compound  space group  method  result
LaMnSi  P4/nmm, no. 129  r2SCAN  electric field gradient (EFG) Vzz at lanthanum nuclei 5.12 ×10²¹ V/m²; EFG asymmetry parameter η at the La site 0.00; La quadrupolar coupling constant CQ (absolute value) 25.5 MHz; highest pure quadrupole resonance frequency of lanthanum 5.46 MHz; electric field gradient (EFG) Vzz at manganese nuclei 0.03 ×10²¹ V/m²; electric field gradient (EFG) Vzz at silicon nuclei 1.21 ×10²¹ V/m²
Ti6SiSb2  P-62m  r2SCAN  electric field gradient (EFG) Vzz at silicon nuclei -2.40 ×10²¹ V/m²; EFG asymmetry parameter η at the Si site 0.00; electric field gradient (EFG) Vzz at antimony nuclei 4.27 ×10²¹ V/m²; EFG asymmetry parameter η at the Sb site 0.00; Sb quadrupolar coupling constant CQ (absolute value) 56.0 MHz; highest pure quadrupole resonance frequency of antimony 16.8 MHz
ordered NiGa0.2Al0.8  P4/mmm, no. 123  r2SCAN  electric field gradient (EFG) Vzz at gallium nuclei -1.22 ×10²¹ V/m²; EFG asymmetry parameter η at the Ga site 0.00; Ga quadrupolar coupling constant CQ (absolute value) 5.04 MHz; highest pure quadrupole resonance frequency of gallium 2.52 MHz
Co2Zn11  I-43m, no. 217  r2SCAN  electric field gradient (EFG) Vzz at cobalt nuclei -4.22 ×10²¹ V/m²; EFG asymmetry parameter η at the Co site 0.00; Co quadrupolar coupling constant CQ (absolute value) 42.8 MHz; highest pure quadrupole resonance frequency of cobalt 9.18 MHz
Rb3KPd2As2  Pm, no. 6  r2SCAN+rVV10  electric field gradient (EFG) Vzz at potassium nuclei -1.14 ×10²¹ V/m²; EFG asymmetry parameter η at the K site 0.12; K quadrupolar coupling constant CQ (absolute value) 1.66 MHz; highest pure quadrupole resonance frequency of potassium 0.832 MHz
BaMg2CrN4  Pmn21, no. 31  r2SCAN  electric field gradient (EFG) Vzz at barium nuclei -9.57 ×10²¹ V/m²; EFG asymmetry parameter η at the Ba site 0.99; Ba quadrupolar coupling constant CQ (absolute value) 54.6 MHz; highest pure quadrupole resonance frequency of barium 31.5 MHz; electric field gradient (EFG) Vzz at magnesium nuclei 1.52 ×10²¹ V/m²; EFG asymmetry parameter η at the Mg site 0.71
V2NiPd3  Pmm2, no. 25  r2SCAN  electric field gradient (EFG) Vzz at nickel nuclei 1.37 ×10²¹ V/m²; EFG asymmetry parameter η at the Ni site 0.04; Ni quadrupolar coupling constant CQ (absolute value) 5.38 MHz; highest pure quadrupole resonance frequency of nickel 2.69 MHz
Cs3K2CuSb2  R-3m, no. 166  r2SCAN+rVV10  electric field gradient (EFG) Vzz at potassium nuclei 0.70 ×10²¹ V/m²; EFG asymmetry parameter η at the K site 0.00; K quadrupolar coupling constant CQ (absolute value) 1.02 MHz; highest pure quadrupole resonance frequency of potassium 0.510 MHz; electric field gradient (EFG) Vzz at copper nuclei -9.13 ×10²¹ V/m²; EFG asymmetry parameter η at the Cu site 0.00
YNb2O6  C2/m, no. 12  r2SCAN  electric field gradient (EFG) Vzz at yttrium nuclei 11.2 ×10²¹ V/m²; EFG asymmetry parameter η at the Y site 0.54; electric field gradient (EFG) Vzz at niobium nuclei 6.23 ×10²¹ V/m²; EFG asymmetry parameter η at the Nb site 0.35; Nb quadrupolar coupling constant CQ (absolute value) 48.2 MHz; highest pure quadrupole resonance frequency of niobium 7.95 MHz
La2Pd4Al5  Fmmm  r2SCAN  electric field gradient (EFG) Vzz at lanthanum nuclei 12.9 ×10²¹ V/m²; EFG asymmetry parameter η at the La site 0.16; La quadrupolar coupling constant CQ (absolute value) 64.2 MHz; highest pure quadrupole resonance frequency of lanthanum 13.7 MHz; electric field gradient (EFG) Vzz at palladium nuclei -2.39 ×10²¹ V/m²; EFG asymmetry parameter η at the Pd site 0.73
C17H13AgClN3O4S  P-1  r2SCAN+rVV10  electric field gradient (EFG) Vzz at silver nuclei -20.5 ×10²¹ V/m²; EFG asymmetry parameter η at the Ag site 0.75; electric field gradient (EFG) Vzz at sulfur nuclei 2.21 ×10²¹ V/m²; EFG asymmetry parameter η at the S site 0.70; S quadrupolar coupling constant CQ (absolute value) 3.72 MHz; highest pure quadrupole resonance frequency of sulfur 2.00 MHz
Sr2ZnGa5  Cmcm, no. 63  r2SCAN  electric field gradient (EFG) Vzz at zinc nuclei 7.77 ×10²¹ V/m²; EFG asymmetry parameter η at the Zn site 0.57; Zn quadrupolar coupling constant CQ (absolute value) 22.9 MHz; highest pure quadrupole resonance frequency of zinc 6.51 MHz